DFT results

| Formula | Space group | Case | Functional | Remark | Isotropic ⁷³Ge hyperfine coupling a [MHz] | Axial ⁷³Ge hyperfine coupling b (A∥ = a + 2b) [MHz] |
|---|---|---|---|---|---|---|
| diamond-cubic Ge | Fd-3m | In on Ge's site next to a vacancy of Ge, at the measured lattice, charge -2, spin 1/2, about C2h symmetry, nucleus: Ge with 4 Ge at 2.44 to 2.45 Å, 4.13 Å from the atom with the most spin, mean of 4 alike, the lower in isotropic coupling's size of 2 such | r2SCAN on HSE06 geometries | probably depends on the cell's size; sensitive to the k-mesh; the isotropic part lacks core polarization | -3.45 | -1.32 |
| rutile germanium(IV) oxide | #136 | Ga–Si complex (Ga_Ge–Si_Ge), charge 0, spin 1/2, about Cs symmetry, nucleus: Ge with 6 O at 1.88 to 1.93 Å, 4.29 Å from the atom with the most spin | HSE06 | the isotropic part lacks core polarization | 0.99 | 0.01 |